compound	space group	system	method	workfunction [eV]
Sn2PdNa6	R-3m, #166	(11-26) surface	LDA	2.8